Computed values

Within r²SCAN, vacancy-trapped helium in Ta (Im-3m) (He next to 14 Ta) is found to have a vibrational energy ħω of He in the fixed host (lowest of three modes) of 31 meV, a vibrational energy ħω of He in the fixed host (middle of three modes) of 31 meV and a vibrational energy ħω of He in the fixed host (highest of three modes) of 31 meV. He migration by the interstitial mechanism in Pd (Fm-3m) (at the highest saddle for diffusion in three dimensions, He next to 4 Pd) was studied in r²SCAN (remark: run without spin, though r2SCAN would give the crystal moments), where its vibrational energy ħω of He in the fixed host (lower of two modes across the path) equals 48 meV and its vibrational energy ħω of He in the fixed host (higher of two modes across the path) equals 53 meV.